Computed values

We ran RPBE//rev-vdW-DF2 on the reaction Al(N(CH3)2)2* + TiCpCl3* → Al(N(CH3)2)2Cl* + TiCpCl2* on Al-terminated γ-TiAl(110) (remark: may include the slab's own magnetism; close to its periodic image, so may depend on the cell's size; a lower minimum lies just before the saddle) and found that its E_act vs. separately adsorbed reactants is 0.54 eV. When MoF5* + SiCl3* → MoF4* + SiCl3F* on tetragonal MoSi2(112) (Si termination) is calculated with RPBE//rev-vdW-DF2 (remark: a lower path, on which other bonds change too, may exist; further bonds break past the saddle), the E_act vs. separately adsorbed reactants is 1.30 eV. We ran optB88-vdW//rev-vdW-DF2 on the TaBr5* + AlCl3* → AlBrCl3* + TaBr4* step on the (110) surface of Al3Ta with Al termination (remark: the same calculation in rev-vdW-DF2 missed its lab check; close to its periodic image, so may depend on the cell's size; further bonds break past the saddle) and found that its E_act vs. separately adsorbed reactants is 0.50 eV. When the reaction N2H4* + O* → NH2NH* + OH* on the Ru(10-15) surface is calculated with r²SCAN+rVV10//rev-vdW-DF2 (remark: the same calculation in rev-vdW-DF2 missed its lab check; the barrier may be too low, as DFT didn't follow the whole path), the E_act vs. separately adsorbed reactants is 0.76 eV. We ran optB88-vdW//rev-vdW-DF2 on the reaction CH2CHCHCH2* + O* → CH2CHCCH2* + OH* on Rh(111) (remark: the same calculation in rev-vdW-DF2 missed its lab check) and found that its E_act vs. separately adsorbed reactants is 1.49 eV. We ran rev-vdW-DF2 on the Langmuir–Hinshelwood step cyclo[C(CCH2)CHCH(O)CHCHCH](a) + O(a) → cyclo[C(CCH)CHCH(O)CHCHCH](a) + OH(a) over Mo(111) (remark: this method missed its lab check) and found that its E_act vs. separately adsorbed reactants is 0.98 eV. We ran optB88-vdW//rev-vdW-DF2 on the reaction Al(CH3)* + H* → Al* + CH4* on Al-terminated RuAl(100) (remark: the same calculation in rev-vdW-DF2 missed its lab check; a lower minimum lies just before the saddle) and found that its E_act vs. separately adsorbed reactants is 1.51 eV. When the formation of Ir(CO)3* and AlCl* from IrCl(CO)3* and Al* on the Al/Ir-terminated IrAl (110) facet is calculated with RPBE//rev-vdW-DF2 (remark: only an estimate, as no saddle converged; the top lies below the separated reactants or products), the E_act vs. separately adsorbed reactants is -0.09 eV. We ran rev-vdW-DF2 on the Ta(CH3)3Cl2* + SiCl3* → Ta(CH3)3Cl* + SiCl4* step on the (10-12) surface of TaSi2 with Si termination (remark: this method missed its lab check) and found that its E_act vs. separately adsorbed reactants is 1.69 eV. We ran rev-vdW-DF2 on the reaction CCH2CHC* + O* → CCHCHC* + OH* on the Ir(111) surface (remark: this method missed its lab check) and found that its E_act vs. separately adsorbed reactants is 1.51 eV. We ran optB88-vdW//rev-vdW-DF2 on the reaction W(C6H6)2* + O* → W(cyclo[CCHCHCHCHCH])(C6H6)* + OH* on W(110) (remark: the same calculation in rev-vdW-DF2 missed its lab check) and found that its E_act vs. separately adsorbed reactants is 1.35 eV. We ran r²SCAN+rVV10//rev-vdW-DF2 on the reaction CHCHCHO* + O* → CHCHCO* + OH* on the Cu(111) surface (remark: the same calculation in rev-vdW-DF2 missed its lab check) and found that its E_act vs. separately adsorbed reactants is 1.20 eV. We ran r²SCAN+rVV10//rev-vdW-DF2 on the reaction CHCHC(CHC)CHCH* + O* → CHCHC(CHC)CHC* + OH* on the Ni(111) surface (remark: the same calculation in rev-vdW-DF2 missed its lab check) and found that its E_act vs. separately adsorbed reactants is 1.25 eV. When the elementary step acac* + O* → CH3C(O)CHC(CH2)O* + OH* on the (111) surface of platinum (acac: acetylacetonate) is calculated with rev-vdW-DF2 (remark: this method missed its lab check; the barrier may be too low, as DFT didn't follow the whole path), the E_act vs. separately adsorbed reactants is 0.92 eV. When the reaction Ta(NH2)Cl* + H* → Ta(NH2)* + HCl* on N-terminated ε-TaN(10-11) is calculated with optB88-vdW//rev-vdW-DF2 (remark: the same calculation in rev-vdW-DF2 missed its lab check; freeing the products takes more than this barrier; only an estimate, as no saddle converged; a reactant or product has no intact minimum), the E_act vs. separately adsorbed reactants is 3.02 eV. When the AlCl3 + ScI3 → AlCl3I + ScI2 reaction with all species adsorbed on Al/Sc-terminated Al3Sc(111) is calculated with optB88-vdW//rev-vdW-DF2 (remark: the same calculation in rev-vdW-DF2 missed its lab check; only an estimate, as no saddle converged; further bonds break past the saddle; the top lies below the separated reactants or products), the E_act vs. separately adsorbed reactants is 0.95 eV. When the reaction Ti(CH3CH(CH3)O)* + H* → Ti* + CH3CH(CH3)OH* on Si-terminated C54-TiSi2(111) is calculated with RPBE//rev-vdW-DF2 (remark: the saddle is only one stage's, and another may be higher; DFT didn't follow the whole path; the top lies below the separated reactants or products), the E_act vs. separately adsorbed reactants is 1.78 eV. When the reaction MoH(NH2)Cp2* + H* → Mo(NH2)Cp2* + H2* on Mo/N-terminated β-Mo2N(001) is calculated with optB88-vdW//rev-vdW-DF2 (remark: the same calculation in rev-vdW-DF2 missed its lab check; further bonds break past the saddle), the E_act vs. separately adsorbed reactants is 1.19 eV. When the reaction ZrI4* + H* → ZrI3* + HI* on Si-terminated ZrSi2(021) (axes c < a < b) is calculated with r²SCAN+rVV10//rev-vdW-DF2 (remark: the same calculation in rev-vdW-DF2 missed its lab check; the saddle is mainly another motion than the bond's breaking), the E_act vs. separately adsorbed reactants is 1.99 eV.